| Crystal | System | Functional | Remark | Bader charge of the reacting Pd atom at the transition state [e] | Bader charge of the reacting W atom at the transition state [e] | Bader charge of the reacting Cl atom at the transition state [e] |
|---|---|---|---|---|---|---|
| bare Pd(111) surface | reaction WCl5 → WCl4* + Cl* (dissociative adsorption), cell cross-section 1.05 nm² parallel to the surface | r²SCAN+rVV10 | its electronic state is in doubt; r2SCAN+rVV10's magnetism here may be an artefact | -0.04 | 1.85 | -0.45 |